DFT results

| crystal | symmetry | case | functional | remark | result | expt. |
|---|---|---|---|---|---|---|
| LiLaV2O7 | I-4m2 | +1% uniaxial strain along [110] | DFT (PBEsol) | doubtful: the gap is so narrow that the bands may be inverted | electron band mass 0.42 m_e | - |
| MgAl2 | Fd-3m | +1.5% biaxial strain in the (001) plane, other dimensions held | DFT (LDA) | - | calculated VBM–CBM gap 0.00 eV | - |
| Rb2K2PCl | R-3m, #166 | - | PET-OMat-S (machine-learned potential) | without LO-TO splitting | ω_max(Γ) 213 cm-1 | - |
| Al3P2As | P3m1, #156 | +0.75% [0001] uniaxial strain | DFT (LDA) | - | cell volume per atom 20.8 Å³ per atom | - |
| lead mercury sulfide Pb2HgS3 | P3m1, #156 | - | DFT (PBE) | - | directionally averaged hole effective mass (harmonic mean) 0.824 m_e | - |
| TaW intermetallic | Cmmm, #65 | +3% [100] uniaxial strain | RPBE | - | cell volume per atom 17.4 Å³ per atom | - |
| lead titanium tin oxide Pb2TiSnO6 | Pmm2, #25 | -0.5% biaxial strain parallel to (001) | DFT (PBE) | - | E_strained − E_unstrained 0.201 meV/atom; mean in-plane stress σ∥ (positive = tensile) -0.515 GPa | - |
| Sn3GeO8 | R-3 | - | DFT (PBE) | - | cell volume per atom 11.2 Å³ per atom | - |
| Cd6S3SeTe2 | P3m1 | - | Stillinger-Weber (force field) | - | modulus of rigidity (Hill average) 28.45 GPa; Young's modulus E in the Hill approximation 72.04 GPa; elastic modulus C11 87.64 GPa; elastic modulus C12 32.16 GPa; elastic modulus C13 30.66 GPa; elastic modulus C33 99.92 GPa | - |
| WCo3PtNi3 intermetallic | P-4m2, #115 | - | DFT (PBEsol) | - | ρ_calc 13.17 g/cm³; average nearest-neighbor distance ⟨dNN⟩ 2.510 Å; lattice constant a 3.579 Å; c-axis length 7.203 Å; average distance from the W site to its 12 nearest neighbors 2.513 Å | - |
| vanadium trichloride | R-3, #148 | - | PBE0 | not the ground state | maximum site-projected spin moment 1.860 μB | - |
| tungsten molybdenum carbide WMoC | Pnc2, #30 | - | DFT (r2SCAN) | - | electronic DOS in a window of about ±0.4 eV centered on the Fermi energy 0.504 states/eV per atom | - |
| Co2CuAl intermetallic | P3m1, #156 | - | DFT (PBEsol) | - | calculated VBM–CBM gap 0.00 eV | - |
| Li3Ag | Fm-3m | +2.4% biaxial strain in the (001) plane | MACE-MPA-0 (machine-learned potential) | - | frequency of the lowest Γ-point optical mode (negative values denote imaginary frequencies) 145.1 cm-1 | - |
| HAsTe3 | R-3, #148 | - | vdW-DF-cx | - | electronic DOS in a window of about ±0.2 eV centered on the Fermi energy 0.491 states/eV per atom | - |
| rubidium nickel oxide Rb3NiO3 | P2_1/c, #14 | - | PBE+U | - | maximum site-projected spin moment 1.990 μB | - |
| gallium indium aluminum nitride Ga3InAlN5 | Cm, #8 | - | DFT (PBEsol) | - | electron band mass 0.26 m_e | - |
| BiSbS3 | P2_1/m, #11 | - | PBE+D3(BJ) | - | modulus of rigidity (Hill average) 21.12 GPa; Young's modulus E in the Hill approximation 52.16 GPa; isotropic Poisson ratio (VRH) 0.235 | - |
| GeSnS2Se2 | - | sheet, -2.4% uniaxial strain along a shortest lattice vector | DFT (r2SCAN) | - | ionization potential (IP) 6.01 eV | - |
| RuCoPtSi6 | P-3m1 | P-3m1 order with 0% unlike pairs | DFT (PBEsol) | - | cell volume per atom 14.4 Å³ per atom | - |
| indium aluminum nitride InAl3N4 | Pm, #6 | - | DFT (r2SCAN) | - | lattice constant a 5.189 Å; lattice constant b 3.195 Å; c-axis length 5.591 Å; ρ_calc 4.511 g/cm³; average nearest-neighbor distance ⟨dNN⟩ 1.911 Å; cell angle beta (conventional cell) 90.31 deg | - |
| titanium tungsten germanide TiWGe | P-62m, #189 | +0.5% biaxial strain parallel to (11-20) | DFT (PBEsol) | - | cell volume per atom 15.5 Å³ per atom | - |
| CoFe intermetallic | Pm-3m, #221 | +1% [111] uniaxial strain | rSCAN | - | electronic DOS in a window of about ±0.2 eV centered on the Fermi energy 0.375 states/eV per atom; average band velocity magnitude at EF 5.558 10⁵ m/s; spin polarization near EF -26.46 %; maximum site-projected spin moment 3.046 μB; E_strained − E_unstrained 1.124 meV/atom; uniaxial stress (tension positive) 3.272 GPa | unstrained CoFe (Pm-3m): ordered moment = 2.8 μB (for Fe, ordered alloy, approximate, neutron diffraction and magnetization) |
| TaWS2Se2 | P3m1, #156 | +0.5% biaxial strain parallel to (0001) | PBE+D3(BJ) | doubtful | electronic DOS in a window of about ±0.4 eV centered on the Fermi energy 0.344 states/eV per atom | - |